DFT results

Calculations on the metathesis reaction HfF$_{4}$ + SiH$_{2}$Cl$_{2}$ → HfHF$_{3}$ + SiHCl$_{2}$F in the gas phase with PW6B95-D3(BJ)//ωB97X-D3(BJ) (remark: not checked against measurements) yield a ΔH$_{TS}$ (298 K, singlet, step 2 of 2, vs. separated reactants) of 56.7 kJ/mol.

With r²SCAN-D4//ωB97X-D3(BJ), we obtain for the gas-phase oxidative addition of Si$_{2}$H$_{6}$ to Rh(acac) to form Rh(SiH$_{3}$)$_{2}$(acac) (acac: acetylacetonate) (remark: the same calculation in ωB97M-V missed its lab check on activation energies; a ground state's spin is unsure; one step's saddle wasn't found in DFT) a ΔH$_{TS}$ (298 K, singlet, step 2 of 2, vs. separated reactants) of -278.1 kJ/mol.

Calculations on the gas-phase ligand exchange Ir(EtCp)(chd) + Al(CH3)3 → Ir(CH3)(chd) + Al(EtCp)(CH3)2 (chd: 1,3-cyclohexadiene) with ωB97M-V//ωB97X-D3(BJ) (remark: not checked against measurements) yield a ΔH$_{TS}$ (298 K, singlet, step 1 of 2, vs. separated reactants) of 90.3 kJ/mol.

Calculations on the gas-phase silylation WOF4 + Si2H6 → WO(SiH3)F3 + SiH3F with PBE0-D3(BJ)//ωB97X-D3(BJ) (remark: not checked against measurements; DFT didn't confirm the whole path; part of the path wasn't followed, so the barrier may be higher) yield an enthalpy barrier at 298 K for the singlet channel relative to the free reactants of 143.0 kJ/mol.